First-principles data

[DFT-r2SCAN] amorphous phase of InGaZnO4 (270 K/ps quench), Zn atom (bonded to 3 O and 1 H; to 4 O without the defect; 1.76 Å from the defect) at an O vacancy holding one H (charge +1; as H on metal; the missing O was bonded to 1 In and 3 Zn; nearest metals Zn at 1.9 Å, Zn at 1.9 Å, Zn at 2.3 Å, In at 2.4 Å and Ga at 3.6 Å) (remark: not checked against measurements; a learned potential made the glass; without the cell's charged background, about 0.2 eV higher per unit of positive charge; with the core hole its sign may differ): initial-state Zn 1s binding-energy shift (relative to its element's mean in the defect-free film) = 1.10 eV, initial-state Zn 1s binding-energy shift (relative to the same atom without the defect) = 0.88 eV
[DFT-r2SCAN] amorphous In-Ga-Zn oxide (In:Ga:Zn = 1:1:4), Zn atom (bonded to 4 O; 3.89 Å from the defect) at an O vacancy (charge +2; the missing O was bonded to 1 In, 1 Ga and 2 Zn; nearest metals Zn at 1.7 Å, Zn at 2.1 Å, Ga at 2.3 Å, In at 2.7 Å and Zn at 3.1 Å) (remark: not checked against measurements; a learned potential made the glass; without the cell's charged background, about 0.2 eV higher per unit of positive charge; with the core hole its sign may differ): initial-state Zn 1s binding-energy shift (relative to its element's mean in the defect-free film) = 0.28 eV, initial-state Zn 1s binding-energy shift (relative to the same atom without the defect) = 0.10 eV
[DFT-r2SCAN] amorphous In-Zn oxide (In:Zn = 1:3), Zn atom (bonded to 4 O; 3.90 Å from the defect) at interstitial H (charge -1; as H on metal; nearest metals Zn at 1.7 Å, Zn at 1.7 Å, In at 2.6 Å, Zn at 2.8 Å and Zn at 3.0 Å) (remark: not checked against measurements; a learned potential made the glass; usually not the lowest form at this charge; includes a lasting rearrangement of the glass; without the cell's charged background, about 0.2 eV higher per unit of positive charge; with the core hole its sign may differ): initial-state Zn 1s binding-energy shift (relative to its element's mean in the defect-free film) = -0.25 eV, initial-state Zn 1s binding-energy shift (relative to the same atom without the defect) = -0.12 eV
[DFT-r2SCAN] amorphous InZnO_x (In/Zn = 1/2), Zn atom (bonded to 4 O; to 5 O without the defect; 3.48 Å from the defect) at an O vacancy (charge 0; the missing O was bonded to 2 In and 2 Zn; nearest metals Zn at 1.7 Å, In at 1.8 Å, In at 2.1 Å, Zn at 2.9 Å and Zn at 3.5 Å) (remark: not checked against measurements; a learned potential made the glass; it may ionize in a larger cell; with the core hole its sign may differ): initial-state Zn 1s binding-energy shift (relative to its element's mean in the defect-free film) = 0.00 eV, initial-state Zn 1s binding-energy shift (relative to the same atom without the defect) = 0.01 eV
[DFT-r2SCAN] amorphous In-Ga-Zn oxide (In:Ga:Zn = 1:3:6), Zn atom (bonded to 4 O; 2.41 Å from the defect) at interstitial H (charge +1; as a hydroxyl; nearest metals Zn at 2.2 Å, Zn at 2.4 Å, Zn at 2.4 Å, Ga at 2.6 Å and Zn at 2.8 Å) (remark: not checked against measurements; a learned potential made the glass; includes a lasting rearrangement of the glass; without the cell's charged background, about 0.2 eV higher per unit of positive charge; with the core hole its sign may differ): initial-state Zn 1s binding-energy shift (relative to its element's mean in the defect-free film) = -0.47 eV, initial-state Zn 1s binding-energy shift (relative to the same atom without the defect) = 0.39 eV
[DFT-r2SCAN] amorphous mixed oxide of indium, gallium and zinc in the atomic proportions 1:1:2, Zn atom (bonded to 4 O; 3.17 Å from the defect) at interstitial H (charge -1; as H on metal; nearest metals Ga at 1.6 Å, Zn at 1.9 Å, Zn at 2.3 Å, In at 3.0 Å and Zn at 3.2 Å) (remark: not checked against measurements; a learned potential made the glass; usually not the lowest form at this charge; includes a lasting rearrangement of the glass; without the cell's charged background, about 0.2 eV higher per unit of positive charge; with the core hole its sign may differ): initial-state Zn 1s binding-energy shift (relative to its element's mean in the defect-free film) = 0.24 eV, initial-state Zn 1s binding-energy shift (relative to the same atom without the defect) = 0.00 eV